Calculated properties

Q: What does DFT-r2SCAN give for LuGa2AlS6 (R3)?
A: The directional harmonic mean hole mass ⟨1/mh*⟩⁻¹ is 0.953 m_0.

Task: estimate the DFT-PBEsol result for SrMg2As2 (P-3m1).
Answer: theoretical electronic band gap 1.23 eV